Computed values

[rev-vdW-DF2] WSeTe (P-6m2, No. 187), Sc_W (next to 6 Se), substitution level 1/8 (remark: doubtful): net spin moment of the cell = 0.493 μB, largest spin moment on one atom = 0.104 μB
[DFT (LDA)] WPCl, neutral P-on-Cl antisite in a sheet, 36-atom cell (remark: doubtful): net spin moment of the cell = 0.000 μB
[DFT (LDA)] CuAu-ordered GaP0.5As0.5, V_As^0, 32-site supercell (remark: doubtful): net spin moment of the cell = 0.213 μB, largest spin moment on one atom = 0.023 μB
[DFT-r2SCAN] GeSi9 (Cm), neutral Si vacancy (site 8 of 9), 30-atom cell: net spin moment of the cell = 2.001 μB, largest spin moment on one atom = 0.178 μB
[DFT-PBE] ordered AlP0.2As0.8 (R3m, No. 160), V_Al^0 (site 5 of 5), 30-site supercell (remark: doubtful: the moment doesn't fit the electron count, so bands are partly filled on this k-mesh): net spin moment of the cell = 0.688 μB, largest spin moment on one atom = 0.170 μB
[DFT-PBEsol] HfCoNiSi2 (I-4m2, No. 119), Au_Co, 20% Au doping (remark: doubtful): net spin moment of the cell = 2.186 μB
[PBEsol+D3(BJ)] Ba3Si4 (P42/mnm), Cs substituting for Ba (site 2 of 3), 1 in 12 (remark: doubtful): net spin moment of the cell = 0.336 μB, largest spin moment on one atom = 0.042 μB
[PBE+D3(BJ)] ordered Ge0.5Si2.5N4 (Pm, No. 6), V_N^0 (site 1 of 8), 28-site supercell (remark: doubtful): net spin moment of the cell = 1 μB
[TPSS] BiSb3Se6, Ti_Sb (site 1 of 3) in a sheet, substitution level 1/6 (remark: doubtful: the moment doesn't fit the electron count, so bands are partly filled on this k-mesh): net spin moment of the cell = 0.893 μB, largest spin moment on one atom = 0.799 μB
[DFT-PBEsol] InAlN2 (R3m), Pb substituting for Al, 1 in 7 (remark: doubtful): net spin moment of the cell = 0.926 μB
[optB88-vdW] ordered W0.5Mo0.5S1.5Te0.5 (P3m1, No. 156), Sb_W (next to 3 S and 3 Te), substitution level 1/6 (remark: doubtful): net spin moment of the cell = 0.000 μB, largest spin moment on one atom = 0.000 μB
[DFT-HSE06] cubic aluminium phosphide, Te_P, substitution level 1/16 (remark: doubtful): net spin moment of the cell = 0.250 μB, largest spin moment on one atom = 0.002 μB